1. Ga1 Ge1 Mn6 (Amm2): optB88-vdW (remark: doubtful: it includes the strain energy of another functional's geometry) ΔHf 0.0 eV atom⁻¹
2. Br1 H1 S1 Zr1 (R3m), atomically thin sheet, layer number N = 1: rVV10 ΔHf -1.3 eV atom⁻¹
3. Ca1 Ge1 O4 Sr1 (Cmcm): HSE06 hybrid DFT ΔHf -2.5 eV atom⁻¹
4. Ag2Hg4InGaSe8 (Pm): r2SCAN meta-GGA ΔHf -0.4 eV atom⁻¹
5. As1 Au1 C2 Ti4 (P-6m2): r2SCAN meta-GGA ΔHf -0.9 eV atom⁻¹
6. Cu2 S3 Si1 (Fdd2): WC (remark: doubtful: it includes the strain energy of another functional's geometry) ΔHf -0.5 eV atom⁻¹
7. tin(II) telluride (P6_3/mmc): MACE-MPA-0 (machine-learned potential) ΔHf -0.3 eV atom⁻¹ [measured: SnTe (Fm-3m): formation enthalpy = -61.3 kJ/mol (298 K)]
8. Sr5Ta3SbO15 (P3m1): r2SCAN meta-GGA ΔHf -3.1 eV atom⁻¹
9. Mo1 Si1 Zr1 (Pnma): SCAN+rVV10 (remark: doubtful: it includes the strain energy of another functional's geometry) ΔHf -0.8 eV atom⁻¹
10. ordered Cd0.5Zn0.5S0.375Se0.625 (P3m1): HSE06 hybrid DFT ΔHf -0.8 eV atom⁻¹
11. ordered Ga0.25Al0.75P0.5As0.5 (Amm2): r2SCAN meta-GGA ΔHf -0.6 eV atom⁻¹
12. ordered Cd0.8Hg0.2S0.8Te0.2 (Cm): r²SCAN+rVV10 (remark: doubtful: it includes the strain energy of another functional's geometry) ΔHf -0.7 eV atom⁻¹
13. Li3LaAs2 (P-3m1): vdW-DF2 (remark: doubtful: it includes the strain energy of another functional's geometry) ΔHf -1.0 eV atom⁻¹
14. α-uranium(VI) oxide (P-3m1): HSE06 hybrid DFT ΔHf -3.1 eV atom⁻¹ [measured: UO3 (phase not stated): formation enthalpy = -294 kcal/mol, or -3.187 eV/atom (298 K)]
15. In3GaNAs3 (Cm): DFT (PBEsol) ΔHf -0.1 eV atom⁻¹
16. ordered In0.8Al0.2As0.6Sb0.4 (Cm): PET-MAD-S 1.6 (machine-learned potential) ΔHf -0.3 eV atom⁻¹